r2SCAN+SOC predicts that orthorhombic YAu (Cmcm) has an E_f of -1.02 eV atom⁻¹.
PET-OMat-S (machine-learned potential) predicts that La2FeIn (P4/mmm) (remark: doubtful: it relaxed to a cell whose proportions differ from the given one's by over 8%) has a lowest optical phonon frequency at Γ (imaginary shown as negative) of 46.24 1/cm.
HSE06 hybrid DFT gives tetragonal AgAlPbSe4 (I-4) an electron effective mass m* of 0.19 m_e.
DFT-LDA gives 4H-tin disulfide (P63mc) an average volume per atom of 21.5 Å³/atom.
GW (G₀W₀@r2SCAN) gives orthorhombic Ca3MgS4 (Cmmm) a calculated band gap of 4.55 eV.
r2SCAN+D3(BJ) predicts that SnP (P-3m1) has a bulk modulus B_0 of 35 GPa.
DFT (PBEsol) predicts that rhombohedral ScNiO3 (R3c) has a lowest optical phonon frequency at Γ (imaginary shown as negative) of 91.40 1/cm.
DFT (PBEsol) predicts that tetragonal Ni6InGaN (P42/mmc) has an electronic DOS in a window of about ±0.4 eV centered on the Fermi energy of 0.627 states/eV per atom and a total energy with respect to the F-43m-ordered phase of -12.01 meV/atom.
DFT (PBEsol) predicts that orthorhombic In8AsPS4 (Amm2) has an E_f of -0.22 eV atom⁻¹.
r2SCAN+D3(BJ) predicts that rhombohedral As4Te3 (R-3m) has an electronic DOS in a window of about ±0.4 eV centered on the Fermi energy of 0.195 states/eV per atom.
r2SCAN+D3(BJ) gives monoclinic C7H3F2N (P21/m) (at a pressure of 3 GPa) a calculated smallest valence-to-conduction band gap at the same k-point of 3.340 eV.
DFT (PBEsol) gives monoclinic LuAu3As2 (C2/m) an electronic DOS in a window of about ±0.4 eV centered on the Fermi energy of 0.233 states/eV per atom.
r2SCAN meta-GGA predicts that La2YO2 (I4/mmm) has an average volume per atom of 29.5 Å³/atom.
r2SCAN meta-GGA predicts that tetragonal FeCoAl (I4mm) (remark: doubtful) has a lowest optical phonon frequency at Γ (imaginary shown as negative) of 251.5 1/cm.
GAM gives cubic Zn4P6N12S (I-43m) a calculated band gap of 4.50 eV.
mBJ predicts that trigonal BaSr2Ti3O9 (P-3m1) has a calculated band gap of 2.76 eV.